Computed values

According to HSE06, a V_O–2F complex near the Si₄O₅N₂/Si(001) interface (4.7 Å into the a-Si₄O₅N₂ from interface 1) (remark: one site in one model; its depth differs with its charge; not checked against measurements) has a reaction energy ΔE for passivation with a reservoir of F₂ molecules (Fermi level in the middle of the silicon band gap, negative when exothermic) of -10.95 eV and a passivation reaction energy (negative if exothermic) from 2 HF, releasing H2 (Fermi level at mid-gap of Si) of -5.14 eV.
According to HSE06, an O vacancy with added F near the interface of amorphous ZrO2 on amorphous Al2O3 (0.1 Å into the amorphous Al2O3 from interface 1) (remark: one site in one model; the defect moves or rebonds away from this site; a lower structure may be missing; includes a wider rearrangement of the stack; not checked against measurements) has an energy change on passivation, atoms exchanged with F₂ molecules, Fermi level at midgap of amorphous ZrO₂ (negative if exothermic) of -2.84 eV and a DFT reaction energy of HF passivation with 1/2 H₂ by-product, EF at mid-gap in amorphous ZrO₂ (negative values exothermic) of 0.07 eV.